## TiSiGe (Pm)
SG4 results
mixing energy relative to TiSi2 and TiGe2 in the Cmcm structure: 22.47 meV atom⁻¹